| Formula | Case | Functional | Remark | Result |
|---|---|---|---|---|
| O2 as a molecular interstitial in an amorphous oxide with cation composition In:Ga = 1:5 | adjacent to a void, where the 0 charge state is a spin-triplet O2 molecule with one O coordinated to In at 2.55 Å and the other to no cation, EF at the conduction band edge, with respect to gaseous O2 | r2SCAN | a learned potential made the glass; not checked against measurements, and a related check on crystals missed; without dispersion; one site in one model | formation energy (charge -1) 0.12 eV; formation energy (charge -2) -0.36 eV |
| SiHI3* → SiHI2* + I* on the Mo/Si-terminated (110) surface of tetragonal MoSi2 | - | rev-vdW-DF2 | this method missed its lab check; it probably has a faster way to split; further bonds break past the saddle | activation barrier from the adsorbed reactant 0.32 eV; energy of the transition state relative to the gas-phase reactant -2.76 eV |